We ran HISS on ordered Mg0.5Zn0.5La [Fm-3m] and found that its mean atomic volume is 29.2 Å³ per atom.
When Pd4AuGaP [P4/mmm] is calculated with r2SCAN+D3(BJ) (remark: doubtful), the density of states N(E) averaged over approximately E_F ± 0.2 eV is 0.360 states/eV per atom.
We ran r2SCAN on LaCu2Al3 [P6/mmm] and found that its mean atomic volume is 17.6 Å³ per atom.
When GaAsSiSe [P3m1] is calculated with rev-vdW-DF2, the frequency of the lowest Γ-point optical mode (negative values denote imaginary frequencies) is 61.73 cm-1.
When La2Mn2O3Te2 [I4/mmm] (on the lattice of La2Mn2O3Se2) is calculated with optB86b-vdW, the density of states N(E) averaged over approximately E_F ± 0.2 eV is 0.148 states/eV per atom and the max. atomic spin moment m_s is 3.917 Bohr magnetons.
We ran r2SCAN+SOC on LaAg4In2 [I4/mmm] and found that its density of states N(E) averaged over approximately E_F ± 0.2 eV is 0.369 states/eV per atom.
When RuB [P-6m2] is calculated with LDA, the frequency of the lowest Γ-point optical mode (negative values denote imaginary frequencies) is 569.1 cm-1.
We ran HSE06 on Na5Ge2 [R-3m] and found that its bulk modulus B is 21 GPa.
When NaFeS3 [R-3] is calculated with PBEsol, the G_H is 10.35 GPa, the VRH Young's modulus is 28.60 GPa, the C11 is 88.27 GPa, the C12 is 65.34 GPa, the C13 is 20.83 GPa and the C33 is 36.88 GPa.
When BaCuGaSi2 [I-4m2] is calculated with MS-B86bl, the mean atomic volume is 19.8 Å³ per atom.
We ran RPA@r2SCAN on MgSe2 [C2/m] (remark: doubtful: it includes the strain energy of another functional's geometry) and found that its heat of formation is -0.91 eV/atom.
We ran HISS+SOC on SrZn3Ga [I4mm] and found that its density of states N(E) averaged over approximately E_F ± 0.2 eV is 0.356 states/eV per atom.
We ran HSE06 on Cu3PSSe3 [Cm] (remark: doubtful) and found that its electron effective mass m* is 0.43 mₑ.
We ran WC on Hf3Si2 [P4/mbm] (+0.5% biaxial strain in the (001) plane) and found that its density of states N(E) averaged over approximately E_F ± 0.2 eV is 0.728 states/eV per atom.
When CaZn3Te4 [Pm] is calculated with r2SCAN+D3(BJ)-ATM, the heat of formation is -0.74 eV/atom.
When ordered In0.5Al0.5N [R-3m] (+1.6% biaxial strain in the (11-20) plane) is calculated with LDA, the mean atomic volume is 10.5 Å³ per atom.
When ordered Cd0.8Hg0.2S0.2Se0.8 [R3m] is calculated with PBEsol, the frequency of the lowest Γ-point optical mode (negative values denote imaginary frequencies) is 20.21 cm-1.
When CsAgO2 [C2/c] is calculated with r2SCAN, the frequency of the lowest Γ-point optical mode (negative values denote imaginary frequencies) is 47.83 cm-1, the mean electronic dielectric constant ε_∞ is 3.673 and the static refractive index n(0) averaged over directions is 1.917.
We ran TPSSh on Na2BrF [P4/mmm] and found that its calculated bandgap is 5.88 eV.
We ran PBEsol on WGeSi [Cmmm] and found that its heat of formation is -0.21 eV/atom.
We ran LDA on NbWMo2Si8 [Pmmm] (remark: doubtful: it includes the strain energy of another functional's geometry) and found that its heat of formation is -0.53 eV/atom.
When ordered Zn0.5Hg0.5C2N2Se1.5S0.5 [P1] is calculated with r2SCAN, the heat of formation is 0.13 eV/atom.
When MgV4InN2 [P-6m2] is calculated with HSE06 (remark: doubtful: it includes the strain energy of another functional's geometry), the heat of formation is -0.61 eV/atom.
We ran HSE06 on La2NiGe3 [Pmm2] and found that its density of states N(E) averaged over approximately E_F ± 0.2 eV is 0.294 states/eV per atom.
When ordered ZrTe0.5S0.5 [Pmc2_1] is calculated with r2SCAN+SOC, the heat of formation is -1.28 eV/atom.
When ordered GaAs0.8Sb0.2 [R3m] is calculated with PBEsol, the bulk modulus B is 64 GPa.
When NaBeP [P4/nmm] is calculated with LDA, the frequency of the lowest Γ-point optical mode (negative values denote imaginary frequencies) is 157.5 cm-1.
When Cr3Co4Zn [R-3m] is calculated with PBEsol, the bulk modulus B is 238 GPa.
When BaSeSO6 [R3] is calculated with rVV10, the calculated direct band gap is 3.061 eV.
When AgPt2Cu [Pmmm] is calculated with r2SCAN (remark: without LO-TO splitting), the highest Γ-point phonon frequency is 200 cm-1.
We ran r2SCAN on La3In2 [Immm] (-2.4% biaxial strain in the (010) plane) and found that its longest In–X distance (X = first-shell neighbor) is 3.472 Å and its perpendicular strain ε_⊥ along the (010) normal is 1.794 %.
We ran r2SCAN on CaCuPN [P4/nmm] and found that its ab-plane electron-phonon resistivity at 300 K is 9.410 uOhm cm, its phonon contribution to the c-axis resistivity at 300 K is 124.8 uOhm cm, its electron-phonon coupling strength λ is 0.219 and its mean free path l_e of conduction electrons at 300 K is 14.93 nm.